Simulation summary

| compound | space group | case | theory | remark | ²⁹Si isotropic hf coupling (Axx + Ayy + Azz)/3 [MHz] | A_dip(²⁹Si) (A∥ = A_iso + 2A_dip) [MHz] |
|---|---|---|---|---|---|---|
| 4H-SiC | P63mc | Ti on Si's site next to interstitial C, 4H polytype, charge -1, spin 1/2, on the quasi-cubic site of Si, about Cs symmetry, nucleus: Si with 4 C at 1.85 to 1.90 Å, 2.89 Å from the atom with the most spin, mean of 2 alike | r2SCAN on HSE06 geometries | the isotropic part lacks core polarization | -22.2 | -0.72 |
| HfSiO4 | I41/amd, #141 | Si antisite on the Hf site paired with a Si antisite on the Hf site, charge +2, spin 1, about C1 symmetry, nucleus: Si with 4 O at 1.60 to 1.68 Å, part of the defect, 3.99 Å from the atom with the most spin | r2SCAN on HSE06 geometries | the isotropic part lacks core polarization | 0.14 | -0.17 |
| diamond cubic Si | Fd-3m, #227 | interstitial Na atom paired with a substitutional Au dopant, charge -1, spin 1/2, about C1 symmetry, nucleus: Si with 3 Si at 2.34 to 2.42 Å, 1 Au at 2.50 Å and 1 Na at 2.77 Å, with the most spin | DD-PBE0 on HSE06 geometries | the isotropic part lacks core polarization | -177 | -29.1 |
| beta-Si3N4 | P63/m, #176 | vanadium substitutional on Si, charge -2, spin 3/2, about Cs symmetry, nucleus: Si with 4 N at 1.65 to 1.77 Å, 3.0 Å from the atom with the most spin, mean of 2 alike | HSE06 | the isotropic part lacks core polarization | -9.83 | -0.76 |
| α-quartz SiO2 | - | vacancy on the Si sublattice paired with a S substitutional on O, charge +1, spin 1/2, about C1 symmetry, nucleus: Si with 4 O at 1.58 to 1.82 Å, part of the defect, 5.61 Å from the atom with the most spin | r2SCAN on HSE06 geometries | this charge is never the stable one; the isotropic part lacks core polarization | 0.01 | -0.10 |
| sinoite (Si2N2O) | - | vanadium substitutional on Si, charge -2, spin 3/2, about C1 symmetry, nucleus: Si with 1 O at 1.64 Å and 3 N at 1.65 to 1.75 Å, 3.1 Å from the atom with the most spin | PBEsol on HSE06 geometries | the isotropic part lacks core polarization | -12.2 | -0.54 |
| zinc blende SiGe | - | Zn substitutional on Si, an ordered alloy, charge 0, spin 1, about C3v symmetry, nucleus: Si with 4 Ge at 2.40 to 2.41 Å, 2.4 Å from the atom with the most spin, mean of 6 alike | r2SCAN on HSE06 geometries | probably depends on the cell's size; the isotropic part lacks core polarization | -3.41 | -1.80 |